Calculated properties

We ran r2SCAN on Ca2NiRh4B4 [Fmmm] and found that its Drude plasma frequency is 2.12 eV, its RMS Fermi velocity is 4.75 ×10⁵ m/s, its ρλ is 54.3 ×10⁻¹⁶ Ω m², its minimum plasma energy ħω_p is 2.03 eV, its maximum plasma frequency is 2.23 eV and its ρ × λ (best axis) is 47.5 ×10⁻¹⁶ Ω m². We ran r2SCAN on YRu2IrB (yttrium ruthenium iridium boride) [P4/mmm, tetragonal] and found that its Drude plasma frequency is 4.67 eV, its RMS Fermi velocity is 4.75 ×10⁵ m/s, its ρλ is 11.8 ×10⁻¹⁶ Ω m², its minimum plasma energy ħω_p is 3.92 eV, its maximum plasma frequency is 5.01 eV and its ρ × λ (best axis) is 10.1 ×10⁻¹⁶ Ω m². When the Mn-Co compound MnCo2 [C2/m, monoclinic] is calculated with r2SCAN, the Drude plasma frequency is 5.26 eV, the RMS Fermi velocity is 4.86 ×10⁵ m/s, the ρλ is 11.3 ×10⁻¹⁶ Ω m², the minimum plasma energy ħω_p is 5.01 eV, the maximum plasma frequency is 5.57 eV and the ρ × λ (best axis) is 10.5 ×10⁻¹⁶ Ω m². When Sr2MnIrO6 (strontium manganese iridium oxide) [I4/m, tetragonal] is calculated with r²SCAN+U, the Drude plasma frequency is 1.31 eV, the RMS Fermi velocity is 1.31 ×10⁵ m/s, the ρλ is 42.9 ×10⁻¹⁶ Ω m², the minimum plasma energy ħω_p is 0.56 eV, the maximum plasma frequency is 1.55 eV and the ρ × λ (best axis) is 31.7 ×10⁻¹⁶ Ω m². We ran r2SCAN on Sc4SnBiN (scandium tin bismuth nitride) [Cmcm, orthorhombic] and found that its Drude plasma frequency is 2.18 eV, its RMS Fermi velocity is 2.85 ×10⁵ m/s, its ρλ is 31.4 ×10⁻¹⁶ Ω m², its minimum plasma energy ħω_p is 1.78 eV, its maximum plasma frequency is 2.36 eV and its ρ × λ (best axis) is 27.6 ×10⁻¹⁶ Ω m². We ran r2SCAN on LaPd4As2 (lanthanum palladium arsenide) [Cmmm, orthorhombic] and found that its Drude plasma frequency is 4.32 eV, its RMS Fermi velocity is 5.58 ×10⁵ m/s, its ρλ is 15.8 ×10⁻¹⁶ Ω m², its minimum plasma energy ħω_p is 4.13 eV, its maximum plasma frequency is 4.47 eV and its ρ × λ (best axis) is 14.7 ×10⁻¹⁶ Ω m². We ran r2SCAN on CeAg2Si2 (cerium silver silicide) [I4/mmm, tetragonal] and found that its Drude plasma frequency is 3.54 eV, its RMS Fermi velocity is 5.87 ×10⁵ m/s, its ρλ is 23.6 ×10⁻¹⁶ Ω m², its minimum plasma energy ħω_p is 3.32 eV, its maximum plasma frequency is 3.65 eV and its ρ × λ (best axis) is 23.1 ×10⁻¹⁶ Ω m². We ran r2SCAN on the Hf-Zr-Co-Pd compound Hf5Zr2Co2Pd [P4/mbm, tetragonal] and found that its Drude plasma frequency is 2.62 eV, its RMS Fermi velocity is 2.28 ×10⁵ m/s, its ρλ is 18.2 ×10⁻¹⁶ Ω m², its minimum plasma energy ħω_p is 1.97 eV, its maximum plasma frequency is 3.58 eV and its ρ × λ (best axis) is 10.4 ×10⁻¹⁶ Ω m². We ran r²SCAN+rVV10 on GeSe2F5 [C2/m, monoclinic] and found that its Drude plasma frequency is 1.71 eV, its RMS Fermi velocity is 3.97 ×10⁵ m/s, its ρλ is 66.8 ×10⁻¹⁶ Ω m², its minimum plasma energy ħω_p is 0.09 eV, its maximum plasma frequency is 2.95 eV and its ρ × λ (best axis) is 22.4 ×10⁻¹⁶ Ω m². When Y8Ge3Te4S [R-3m, rhombohedral] is calculated with r²SCAN+rVV10, the Drude plasma frequency is 3.27 eV, the RMS Fermi velocity is 6.39 ×10⁵ m/s, the ρλ is 29.9 ×10⁻¹⁶ Ω m², the minimum plasma energy ħω_p is 2.94 eV, the maximum plasma frequency is 3.42 eV and the ρ × λ (best axis) is 27.9 ×10⁻¹⁶ Ω m². When the Sr-Ga-Sn compound Sr5Ga2Sn [I4/mcm, tetragonal] is calculated with r2SCAN, the Drude plasma frequency is 1.68 eV, the RMS Fermi velocity is 2.68 ×10⁵ m/s, the ρλ is 54.8 ×10⁻¹⁶ Ω m², the minimum plasma energy ħω_p is 0.95 eV, the maximum plasma frequency is 1.94 eV and the ρ × λ (best axis) is 42.9 ×10⁻¹⁶ Ω m². We ran r2SCAN on Ca2Ni4Ge3 (calcium nickel germanide) [Cmce, orthorhombic] and found that its Drude plasma frequency is 3.51 eV, its RMS Fermi velocity is 3.58 ×10⁵ m/s, its ρλ is 15.7 ×10⁻¹⁶ Ω m², its minimum plasma energy ħω_p is 3.29 eV, its maximum plasma frequency is 3.86 eV and its ρ × λ (best axis) is 14.0 ×10⁻¹⁶ Ω m². We ran r2SCAN on Mn2AsTe [P-6m2, hexagonal] and found that its Drude plasma frequency is 2.28 eV, its RMS Fermi velocity is 3.25 ×10⁵ m/s, its ρλ is 33.8 ×10⁻¹⁶ Ω m², its minimum plasma energy ħω_p is 1.91 eV, its maximum plasma frequency is 2.90 eV and its ρ × λ (best axis) is 22.7 ×10⁻¹⁶ Ω m². We ran r2SCAN on the Ba-Rh-Pd-Ag compound Ba6RhPdAg2 [P2_1/c, monoclinic] and found that its Drude plasma frequency is 1.69 eV, its RMS Fermi velocity is 2.40 ×10⁵ m/s, its ρλ is 44.2 ×10⁻¹⁶ Ω m², its minimum plasma energy ħω_p is 1.45 eV, its maximum plasma frequency is 1.93 eV and its ρ × λ (best axis) is 33.6 ×10⁻¹⁶ Ω m². When Pd4SnTe5 (palladium tin telluride) [C2/m, monoclinic] is calculated with r²SCAN+rVV10, the Drude plasma frequency is 3.62 eV, the RMS Fermi velocity is 5.30 ×10⁵ m/s, the ρλ is 21.8 ×10⁻¹⁶ Ω m², the minimum plasma energy ħω_p is 2.45 eV, the maximum plasma frequency is 4.59 eV and the ρ × λ (best axis) is 13.8 ×10⁻¹⁶ Ω m². We ran r²SCAN+rVV10 on InHF [C2/m, monoclinic] and found that its Drude plasma frequency is 2.15 eV, its RMS Fermi velocity is 6.56 ×10⁵ m/s, its ρλ is 78.6 ×10⁻¹⁶ Ω m², its minimum plasma energy ħω_p is 1.08 eV, its maximum plasma frequency is 3.26 eV and its ρ × λ (best axis) is 41.1 ×10⁻¹⁶ Ω m².